Computed values

- KTi3Si3As3 [Fmmm]: r2SCAN ρ 4.06 g/cm3, decomposition energy (negative if stable) 105 meV atom⁻¹, E_coh 4.38 eV/atom, electronic density of states at the Fermi level N(EF) 0.45 per eV per atom
- Ge3I4Br2 [P21/c]: r2SCAN+D4 ΔEf -0.38 eV/atom
- CaNb2O4 [Pnma]: r2SCAN shear modulus μ 98 GPa, modulus of elasticity 248 GPa
- Tc3RuO [P-3m1], NSP calculation: r2SCAN volume per atom 13.3 Å³/atom